- hexagonal tungsten carbide (WC) in P-6m2, WC-type crystal, [2-1-10] tensile test, cell otherwise free to relax: r2SCAN meta-GGA bond distance r_W–C (bond with the largest elongation, ε<sub>tensile</sub> = 27.5%) 2.404 Å, bond distance r_W–C (bond with the largest elongation, ε<sub>tensile</sub> = 30%) 2.418 Å